DFT results

Calculations on GaAgSTe in I2₁2₁2₁, #24 with MACE-MPA-0 (machine-learned potential) yield a mean atomic volume of 27 Å3/atom.